When Au2Ba3Br2O4Sr (Cm) is calculated with r2SCAN, the ⟨dNN⟩ (Br site, 18-fold coordination) is 3.845 Å.